Calculated properties

At the r²SCAN+rVV10 level, bare Al(110) following sulfur adsorption, 17.8 × 10¹⁴ cm⁻² S added (0.90 nm² supercell) (remark: a rebuilt layer, which a real surface needn't reach; from a provisional projection) shows a mean ICOHP in the starting surface of the aluminum–aluminum back bonds that remain intact, surface Al subsequently bonded to 1 added S of -1.73 eV and a ⟨ICOHP⟩ of intact Al–Al backbonds, after modification, surface Al with 1 added S of -1.93 eV.
According to LAK, single missing O atom in a stack of monoclinic HfO2(010) between two TiN(001) electrodes with 7.5 further O atoms per nm² (in m-HfO2, 4.6 Å from the outermost atomic plane of the electrode at interface 1, coordinated by 4 Hf, 9.4×10¹³ cm⁻²) (remark: one site in one model; only metastable here; not checked against measurements) has a defect formation energy at the electrode Fermi level, referenced to O2 molecules of 6.12 eV, a scavenging energy to move this site's O into the electrode (negative if favourable), on an inner site of the electrode's N, which is pushed towards the interface or into it of 5.55 eV, a ΔE(O at this site + existing V_N in electrode → O on the N site), negative if downhill of 0.93 eV and an E(O moved to nearer interface) − E(O at this site) of 3.87 eV.
According to a collision-limit estimate on ωB97M-V//PBE0-D3(BJ), the gas-phase reaction ReO3Br → ReO3 + Br (remark: not checked against measurements) has a maximum possible log10 k∞ at 200 °C, k∞ in s⁻¹ of -18.8, a maximum possible log10 k∞ at 300 °C, k∞ in s⁻¹ of -12.6 and a maximum possible log10 k∞ at 400 °C, k∞ in s⁻¹ of -8.2.
At the PBEsol ΔSCF on r²SCAN+rVV10 geometries level, a Hf atom (in HfI3; bonded to 3 I, and to 3 O of the surface) of reacted HfI4 (split into HfI3 (on Hf and O) and I (on Hf)) on hydroxylated m-HfO2(-111) with terminal and bridging OH coverages of 2.3 and 2.3 nm⁻² (areal coverage of 0.76 per square nanometer) (remark: not checked against measurements; other products may be lower; less sure for a transition metal in a compound) shows a hafnium 4f7/2 core-electron binding energy shift (ΔCEBE) from Hf bonded to 4 I in gaseous HfI4 of -1.48 eV.
At the rev-vdW-DF2 on r²SCAN+rVV10 geometries level, the reaction Si-O + NH3 → Si-NH2 + H-O of one molecule with one Si-O bond in amorphous phase of Si4O5N2 (site-averaged over 3 representative bonds) (remark: the same calculation in r2SCAN+rVV10 missed its lab check on reaction energies; a learned potential made the glass; at some sites the attacked bond doesn't fully break) shows a ΔE_rxn (vs. free molecule + empty glass, negative = favourable) of 1.60 eV.
According to HSE06 on r²SCAN geometries, the recoil ejection of F from the surface of α-cristobalite SiO2(101) with 4.9 F per nm² (kick 25° from the outward normal at a random open azimuth to the F atom, which has 1 F-Si bond to the surface and is outermost, 1.63 nm² cell at 0 K) (remark: not checked against measurements) has an energy cost of removing a neutral fluorine atom with all atomic positions fixed of 6.93 eV.
According to r²SCAN+rVV10, tetragonal (P42/nmc) Hf0.5Zr0.5O2 with Sn on 6.25% of the cation sites (stress-free, one quasi-random Hf15Zr15Sn2O64 cell) has an effective coordination number of oxygen of 3.2 and a mean bond distance of O to its bonded neighbours of 2.136 Å.
At the ωB97X-D3(BJ) level, the reactant complex of the gas-phase ligand exchange Ni(tmeda)Cl2 + AlH3 → NiH(tmeda)Cl + AlH2Cl (triplet; tmeda: tetramethylethylenediamine) shows an Al-Cl internuclear distance for the bond formed in going from reactants to products of 2.35 Å and a Mayer bond order of the new Al–Cl bond made by the reaction of 0.56.
At the r2SCAN level, Sc-substituted polar orthorhombic HfO2 with Sc on 18.8% of cation sites and 4.69% of the O sites vacant to compensate it (unstressed, disorder represented by a single Hf26Sc6O61 quasirandom cell) (remark: the polar phase is strongly distorted; a more distorted form of the stress-free polar phase is lower) shows a mean strain-clamped static permittivity, electronic plus ionic of 25.2, an εa at fixed strain (static, long axis) of 20.4, an ε22(0), electronic plus ionic, at fixed strain of 23.9 and a static dielectric constant parallel to the polarization axis c at constant strain of 31.4.
According to r²SCAN-D4/SMD//B3LYP-D4, the aqueous oxidation of the Si-H bond of Si(OSiH3)2(SiH3)-H (a cluster model of silicon's native oxide) by H2O2 (3 more waters included explicitly, 1 mol dm⁻³ etchant, oxidation proceeds stepwise) (remark: this method missed its lab check) has a Gibbs free energy barrier at 25 °C (largest rise from the reactants or any preceding minimum) of 60.6 kJ mol⁻¹ and a base-10 logarithm of the per-bond Eyring rate in s⁻¹ at 25 °C and an etchant concentration of 1 mol L⁻¹ of 2.2.
According to a collision-limit estimate on ωB97M-V//PBE0-D3(BJ), the gas-phase reaction Ca(C5Me5)2 → Ca(C5Me5) + C5Me5 (remark: not checked against measurements) has a maximum possible log10 k∞ at 200 °C, k∞ in s⁻¹ of -18.4, a maximum possible log10 k∞ at 300 °C, k∞ in s⁻¹ of -11.5 and a maximum possible log10 k∞ at 400 °C, k∞ in s⁻¹ of -6.6.
At the r²SCAN+rVV10 level, the reaction [C2H3O2]* + MoO2Cl2 → Cl* + [C2H3O2]MoO2Cl* at a full inhibitor layer of acetic acid (bound by AcOH + OH* → C2H3O2* + H2O; 3.9 per nm²), less one molecule per cell, on a-Ta2O5 with a surface OH coverage of 4.7 per nm² (surface cell area 1.27 nm²) (remark: one patch of a glass that a learned potential made; the slab has a lower form) shows a transition-state Mo–O distance (reacting atoms) of 2.30 Å, a transition-state Cl–Ta distance (reacting atoms) of 2.58 Å, a transition-state Mo–Cl distance (reacting atoms) of 2.66 Å and a transition-state O–Ta distance (reacting atoms) of 2.71 Å.
At the transition-state theory on ωB97M-V//r²SCAN+rVV10 with a CCSD(T) cluster correction level, the reaction Si2H6(g) + H* → Si2H5* + H2(g) (exchange with a surface group; the molecule's Si atom gives one of its own H atoms to the leaving group, and takes the surface's) at a surface Ge atom next to Ge on H-covered Si(001)-2×1 (2.36 nm² supercell) (remark: not checked against measurements) shows a log10 of the number of barrier crossings per second per free site from the gas at 1 Torr, 400 °C of -10.9, a log10 of the number of barrier crossings per second per free site from the gas at 1 Torr, 600 °C of -7.5, a log10 of the number of barrier crossings per second per free site from the gas at 1 Torr, 800 °C of -5.3, a log10 of the number of barrier crossings per second per free site from the gas at 1 Torr, 1000 °C of -3.8, a lg(k/s⁻¹), adsorbed state → TS, at 400 °C of -3.7 and a lg(k/s⁻¹), adsorbed state → TS, at 600 °C of 0.4.
According to TASK on r²SCAN geometries, β-Ga2O3:Sn (C2/m, [Sn] = 9.5×10²⁰ cm⁻³, on 2.5% of Ga sites) (neutral impurity under periodic boundary conditions, site surrounded by 6 O, cell held at the undoped r2SCAN lattice, without spin-orbit coupling) (remark: not checked against measurements) has a Fermi energy above the conduction band edge for jellium doping of the pure host to the same electron density of 0.976 eV.
According to r²SCAN+rVV10, Gd-doped tetragonal (P42/nmc) HfO2 with Gd on 6.25% of cation sites and compensating vacancies on 1.56% of O sites (Hf30Gd2O63 SQS supercell, one configuration, matched to the polar phase's (111) plane at -3% biaxial strain, own lowest-energy orientation) (remark: the tetragonal cell is distorted, and is tetragonal only on average) has a mean Born dynamical charge of Gd of 4.02 e, a mean Born dynamical charge of Hf of 5.05 e and a mean Born dynamical charge of O of -2.53 e.
At the LAK on r²SCAN geometries level, an O atom (bonded to 2 In and 1 Ga; 3.68 Å from the defect) at an O vacancy holding two H (charge +2; as one H on metal and a hydroxyl; the missing O was bonded to 1 Ga and 3 Zn; nearest metals Zn at 1.8 Å, Zn at 1.9 Å, Zn at 2.1 Å, Ga at 2.4 Å and In at 3.4 Å) in amorphous phase of In-Ga-Zn-O with 1:2:1 cation stoichiometry (remark: such values missed their lab check; a learned potential made the glass) shows a C_Q (e²qQ/h) of ¹⁷O of 5.61 MHz.